First-principles data

PBEsol predicts that tetragonal FeMnCdPb (space group #99) (at 6 GPa) has an average DOS within approximately ±0.2 eV of the Fermi level of 0.868 states/eV per atom, a ⟨vF⟩ of 2.762 10⁵ m/s, a spin polarisation of the electronic states near the Fermi level of -55.30 % and a largest local magnetic moment (spin contribution) of 3.334 μ_B.
WC gives Heusler Ni2MnSb (space group #225) an average DOS within approximately ±0.2 eV of the Fermi level of 0.545 states/eV per atom, a ⟨vF⟩ of 4.612 10⁵ m/s, a spin polarisation of the electronic states near the Fermi level of -8.02 % and a largest local magnetic moment (spin contribution) of 3.377 μ_B.